Computed values

rev-vdW-DF2//r²SCAN+rVV10 run on dried amorphous SiO2 surface exposing strained Si sites (free OH density 1.4 nm⁻²), reaction O-H* + Ge2H6 → O-GeH3* + GeH4, 1.45 nm² surface unit cell (remark: r2SCAN+rVV10 missed its lab check on barriers; one patch of a glass that a learned potential made; the slab has a lower form) finished: activation barrier (from the adsorbed state) = 2.01 eV, transition-state energy (relative to the separated reactants) = 1.54 eV
rev-vdW-DF2//r²SCAN+rVV10 run on H-passivated Si(001)-(2×1), reaction SnH4(g) + H* → SnH3* + H2(g) (exchange with a surface group; the molecule's Sn atom gives one of its own H atoms to the leaving group, and takes the surface's) at a surface Si atom, surface cell area 2.36 nm² (remark: not checked against measurements) finished: activation barrier (from the adsorbed state) = 1.88 eV, transition-state energy (relative to the separated reactants) = 1.66 eV, reverse barrier (from the adsorbed products) = 2.20 eV, overall barrier (largest rise from any state to a later one, desorption included) = 1.88 eV
ωB97M-V//r²SCAN+rVV10 run on amorphous Si3N4 film surface with NH2 and NH site densities of 4.3 and 4.3 nm⁻², respectively, reaction NH2* + FC6H4NH2 → C6H5FN* + NH3, 1.16 nm² surface unit cell (remark: r2SCAN+rVV10 missed its lab check on barriers; its edge-sharing tetrahedra may be unusually reactive; one patch of a glass that a learned potential made; the adsorbed and transition states count from slightly different forms of the surface; the slab has a lower form) finished: activation barrier (from the adsorbed state) = 1.92 eV
HSE06-D3(BJ)//r²SCAN+rVV10 run on amorphous Al2O3 with 7.2 OH per nm², reaction SiH4 → SiH3* + H*, 1.11 nm² cell (remark: r2SCAN+rVV10 missed its lab check on barriers; includes a surface proton's move; one patch of a glass that a learned potential made; the slab has a lower form) finished: activation barrier (from the adsorbed state) = 0.98 eV
RPBE//r²SCAN+rVV10 run on otherwise H-terminated Ge(110), reaction SbH3(g) → SbH2* + H* (dissociative adsorption) at two bonded surface atoms (bare Ge and bare Ge), surface cell area 1.36 nm² (remark: r2SCAN+rVV10 missed its lab check on barriers) finished: activation barrier (from the adsorbed state) = 0.59 eV, transition-state energy (relative to the separated reactants) = 0.58 eV, reverse barrier = 1.75 eV
optB88-vdW//r²SCAN+rVV10 run on a-HfO2 with a surface OH coverage of 6.7 per nm², reaction BCl3 → BCl2* + Cl*, 1.19 nm² surface unit cell (remark: r2SCAN+rVV10 missed its lab check on barriers; includes a surface proton's move; one patch of a glass that a learned potential made; other bonds change too) finished: activation barrier (from the adsorbed state) = 0.11 eV
RPBE//r²SCAN+rVV10 run on Si0.5Ge0.5(100)-2×1 capped with one F per dimer atom, etch step (*Si)2GeF2 + F(g) → (*Si)GeF3 + *Si• (F• breaking the Ge-Si back bond, from the Ge side; once the site has reacted with 1 F2), 1.22 nm² cell, Ge site starting with 1.72 and 1.77 Å bonds to F and 2.39 and 2.40 Å bonds to Si (remark: r2SCAN+rVV10 missed its lab check on barriers; a barrierless path may exist; a lower path may exist; its electronic state is in doubt; one random arrangement of the alloy; semilocal DFT tends to lower or remove radicals' barriers; the etchant has already bound at the start; the path was followed in a higher electronic state; the saddle may be that of another motion) finished: activation barrier (from the start of the path) = 0.34 eV
rev-vdW-DF2//r²SCAN+rVV10 run on uncovered TiN(100) surface, reaction HfCl3* → HfCl2* + Cl* (further dissociation; following HfCl4 → HfCl3* + Cl*; the grafted Hf is bonded to one N of the surface), surface cell area 1.16 nm² (remark: not checked against measurements; a lower path may exist; its electronic state is in doubt) finished: activation barrier = 1.10 eV
rev-vdW-DF2//r²SCAN+rVV10 run on LaF3 surface with (0001) orientation, ligand transfer F* + Hhfac → hfac* + HF, which hands hfac to a top La atom (originally bonded to 9 F), surface unit cell of 1.33 nm² (remark: r2SCAN+rVV10 missed its lab check on barriers; the barrier may be largely the molecule's release from another site; the saddle may be that of another motion) finished: activation barrier (from the adsorbed state) = 0.78 eV, transition-state energy (relative to the separated reactants) = -0.12 eV, reverse barrier (from the adsorbed products) = 0.02 eV
r²SCAN+rVV10 run on hydroxylated monoclinic ZrO2(-111), with 4.5 bridging OH per nm², reaction O-H* + WF6 → O-WF5* + HF (first ligand exchange), 1.33 nm² cell (remark: this method missed its lab check on barriers; other bonds change too) finished: activation barrier (from the start of the path) = 0.87 eV, transition-state energy (relative to the separated reactants) = -1.97 eV, reverse barrier (from the adsorbed products) = 1.12 eV
rev-vdW-DF2//r²SCAN+rVV10 run on 4H-SiC(11-20) that is otherwise covered with H, reaction BH2* → BH* + H* (decomposition of an adsorbed fragment; the group's H moves to a surface C atom that is bonded to its site) at two bonded surface atoms (Si-BH2 and bare C), surface cell area 1.07 nm² (remark: r2SCAN+rVV10 missed its lab check on barriers; other bonds change too; the surface rearranged as it relaxed) finished: activation barrier (from the start of the path) = 1.89 eV, reverse barrier = 0.96 eV
rev-vdW-DF2//r²SCAN+rVV10 run on a-InGaZnO4 with a surface OH coverage of 6.9 per nm², reaction C3H9OSi* + H* → C3H10OSi at a full inhibitor layer of (dimethylamino)trimethylsilane (bound by SiMe3(NMe2) + H* → SiC3H9* + C2H7N; 3.4 per nm²), 1.16 nm² surface unit cell (remark: r2SCAN+rVV10 missed its lab check on layers' densities and losses; one patch of a glass that a learned potential made; the saddle may be that of another motion; the slab has a lower form) finished: activation barrier = 1.31 eV